{"compound": "Ag2MgGeS4", "space_group": "#82", "method": "HSE", "calculated band gap [eV]": 2.46}
{"compound": "CoCaOS", "space_group": "#36", "method": "r2SCAN0", "total magnetic moment per atom [μB per atom]": 0.00}
{"compound": "Ni2CoPtSi2", "space_group": "#99", "method": "rev-vdW-DF2", "DOS within ~0.2 eV of E_F [states/eV per atom]": 0.587}
{"compound": "SnHf2GeO8", "space_group": "#21", "method": "r²SCAN", "CBM effective mass [m_0]": 0.46}
{"compound": "Ni3Zr5", "space_group": "#123", "method": "GGA-PBEsol", "bulk modulus B [GPa]": 130}
{"compound": "TiLuNO2", "space_group": "#24", "method": "MACE-MPA-0 (machine-learned potential)", "atomic volume [Å³/atom]": 11.6}
{"compound": "Zn2NiCo3Sc6", "space_group": "#107", "method": "PBEsol+SOC", "total magnetic moment per atom [μB per atom]": 0.05}
{"compound": "RhCu2Ga", "space_group": "P4/mmm", "system": "+3% uniaxial strain along [110]", "method": "SevenNet-0 (machine-learned potential)", "remark": "without LO-TO splitting", "highest-frequency Γ mode without LO–TO splitting [1/cm]": 222}
{"compound": "Zn3InAlSe5S", "space_group": "R3", "method": "PET-OMat-S (machine-learned potential)", "heat of formation [eV atom⁻¹]": -0.71}
{"compound": "CoB", "space_group": "#62", "system": "-3% biaxial strain in the (010) plane", "method": "GGA-PBEsol", "DOS within ~0.2 eV of E_F [states/eV per atom]": 0.160, "ΔE vs. the undeformed cell [meV/atom]": 23.94, "average in-plane normal stress (+ tensile, − compressive) [GPa]": -17.82}
{"compound": "Sc5SbAs4", "space_group": "#71", "method": "SevenNet-0 (machine-learned potential)", "remark": "without LO-TO splitting", "highest-frequency Γ mode without LO–TO splitting [1/cm]": 205}
{"compound": "Mg2SrN2", "space_group": "#164", "system": "+0.75% uniaxial strain along [1-100]", "method": "PET-OMat-S (machine-learned potential)", "ΔE vs. the undeformed cell [meV/atom]": 0.415, "σ_uniaxial (tensile > 0) [GPa]": 1.221}